formula  space group  case  theory  remark  smallest-magnitude principal value of the ²⁹Si hyperfine tensor [MHz]  median-magnitude eigenvalue of A(²⁹Si) [MHz]  largest-magnitude principal value of the ²⁹Si hyperfine tensor [MHz]
Si  -  antimony–platinum complex (Sb_Si–Pt_Si), charge 0, spin 1/2, about Cs symmetry, nucleus: Si with 4 Si at 2.35 to 2.37 Å, 5.94 Å from the atom with the most spin, mean of 2 alike  HSE06  the isotropic part lacks core polarization  -17.9  -18.3  -25.9
4H-SiC  P63mc  B on Si's site next to Mg on Si's site, 4H polytype, charge +1, spin 1, on the quasi-cubic site of Si and the quasi-cubic site of Si, about C1 symmetry, nucleus: Si with 4 C at 1.85 to 1.88 Å, 1.85 Å from the atom with the most spin  HSE06  the isotropic part lacks core polarization  14.0  14.1  14.7